1. GeSc2Se2Te2 [I-4m2]: LDA ΔHf -0.97 eV/atom
2. Cr2Cu3Li8O10 [P1]: PBE+U ΔHf -1.77 eV/atom
3. NbBiNa2O6 [R3]: GGA-PBE (remark: doubtful: it includes the strain energy of another functional's geometry) ΔHf -1.79 eV/atom
4. NbTaFe2O8 [Imm2]: SCAN (remark: not the ground state; doubtful: it includes the strain energy of another functional's geometry) ΔHf -2.39 eV/atom
5. Sc3Ge2N3O4 [I-4m2]: SCAN (remark: doubtful: it includes the strain energy of another functional's geometry) ΔHf -1.78 eV/atom
6. Ir5FeHf2B2 [P4/mbm]: GGA-PBE ΔHf -0.69 eV/atom
7. Ga6AsSb5 [Pm]: GGA-PBEsol ΔHf -0.14 eV/atom
8. NiAl [P-6m2]: MACE-MPA-0 (machine-learned potential) ΔHf -0.45 eV/atom; vs experimental value: NiAl (B2, Pm-3m): formation enthalpy = -120 kJ/mol